DFT results

With r2SCAN+D3(BJ), we obtain for a neutral Br vacancy (site 3 of 3) in ZrIBr2 (Amm2) (32-atom cell, from the pure elements) an E$_{form}$ of 4.06 eV. Calculations on a neutral Sr-on-Cs antisite in CsSrF3 (P4/mbm) (40-atom cell, from the pure elements) with SevenNet-0 (machine-learned potential) yield an E$_{form}$ of -1.94 eV. With PET-OMAD-S (machine-learned potential), we obtain for a neutral As vacancy (site 1 of 4) in Zr3TiAs4 (P3m1) (32-atom cell, from the pure elements) an E$_{form}$ of 3.48 eV. With PET-OMAD-S (machine-learned potential), we obtain for a neutral Y monovacancy (next to 3 Ga, 12 Rh and 1 Y) in monoclinic Y$_{3}$Rh$_{8}$Ga (Cm, #8) (relative to the pure elements, supercell of 36 atoms) an E$_{form}$ of 3.54 eV.